DFT results

Calculations on strontium tin oxide (Sr2SnO4) (Cmce) (biaxially strained by -3% in the (100) plane) with DFT-HSE06 yield a min. optical phonon freq. at Γ (imag. as negative) of -50.70 cm⁻¹.